{"formula": "orthorhombic Sc2Pt3Al5", "sg": "Cmc21, #36", "xc": "r2SCAN", "coherence length without defects in r2SCAN [nm]": 1152, "London penetration depth without defects in r2SCAN [nm]": 65, "product of λ and the phonons' mean square energy [meV²]": 177, "logarithmic mean energy of the phonons that couple in r2SCAN [meV]": 13.4}
{"formula": "Hf2Zn", "sg": "I4/mmm", "xc": "r2SCAN", "coherence length without defects in r2SCAN [nm]": 752, "London penetration depth without defects in r2SCAN [nm]": 55, "product of λ and the phonons' mean square energy in r2SCAN [meV²]": 89, "logarithmic mean energy of the phonons that couple in r2SCAN [meV]": 11.6}
{"formula": "tetragonal Hf2SiAs3", "sg": "P-4m2, #115", "xc": "r2SCAN", "coherence length without defects in r2SCAN [nm]": 783, "London penetration depth without defects in r2SCAN [nm]": 61, "product of λ and the phonons' mean square energy in r2SCAN [meV²]": 174, "logarithmic mean energy of the phonons that couple [meV]": 14.9}
{"formula": "Zr3GeN", "sg": "Cmcm", "xc": "r2SCAN", "coherence length without defects in r2SCAN [nm]": 1915, "London penetration depth without defects in r2SCAN [nm]": 71, "product of λ and the phonons' mean square energy in r2SCAN [meV²]": 303, "logarithmic mean energy of the phonons that couple [meV]": 22.9}
{"formula": "hexagonal YPt2In", "sg": "P63/mmc, #194", "xc": "r2SCAN", "coherence length without defects in r2SCAN [nm]": 1343, "London penetration depth without defects in r2SCAN [nm]": 49, "product of λ and the phonons' mean square energy in r2SCAN [meV²]": 69, "logarithmic mean energy of the phonons that couple in r2SCAN [meV]": 10.5}
{"formula": "tetragonal NdRhGe3", "sg": "I4mm, #107", "xc": "r2SCAN", "coherence length without defects in r2SCAN [nm]": 1617, "London penetration depth without defects in r2SCAN [nm]": 57, "product of λ and the phonons' mean square energy [meV²]": 118, "logarithmic mean energy of the phonons that couple in r2SCAN [meV]": 13.8}
{"formula": "orthorhombic Er2Ir3Sn5", "sg": "Cmc21, #36", "xc": "r2SCAN", "coherence length without defects in r2SCAN [nm]": 2470, "London penetration depth without defects in r2SCAN [nm]": 72, "product of λ and the phonons' mean square energy in r2SCAN [meV²]": 68, "logarithmic mean energy of the phonons that couple in r2SCAN [meV]": 10.4}
{"formula": "rhombohedral LiPd3In4", "sg": "R-3m, #166", "xc": "r2SCAN", "coherence length without defects in r2SCAN [nm]": 1030, "London penetration depth without defects in r2SCAN [nm]": 35, "product of λ and the phonons' mean square energy in r2SCAN [meV²]": 73, "logarithmic mean energy of the phonons that couple [meV]": 8.0}
{"formula": "monoclinic Cu7Ge3", "sg": "C2/m, #12", "xc": "r2SCAN", "coherence length without defects in r2SCAN [nm]": 4233, "London penetration depth without defects in r2SCAN [nm]": 33, "product of λ and the phonons' mean square energy in r2SCAN [meV²]": 95, "logarithmic mean energy of the phonons that couple in r2SCAN [meV]": 13.1}
{"formula": "orthorhombic Sm3Rh3Al", "sg": "Cmcm, #63", "xc": "r2SCAN", "coherence length without defects in r2SCAN [nm]": 2083, "London penetration depth without defects in r2SCAN [nm]": 84, "product of λ and the phonons' mean square energy in r2SCAN [meV²]": 62, "logarithmic mean energy of the phonons that couple [meV]": 9.7}
{"formula": "Zr3AlO", "sg": "Cmcm", "xc": "r2SCAN", "coherence length without defects in r2SCAN [nm]": 897, "London penetration depth without defects in r2SCAN [nm]": 65, "product of λ and the phonons' mean square energy in r2SCAN [meV²]": 276, "logarithmic mean energy of the phonons that couple in r2SCAN [meV]": 20.7, "depairing current density without defects [MA/cm²]": 2.67}
{"formula": "cubic HfCu4Ag", "sg": "F-43m, #216", "xc": "r2SCAN", "coherence length without defects in r2SCAN [nm]": 1137, "London penetration depth without defects in r2SCAN [nm]": 52, "product of λ and the phonons' mean square energy in r2SCAN [meV²]": 113, "logarithmic mean energy of the phonons that couple in r2SCAN [meV]": 14.3}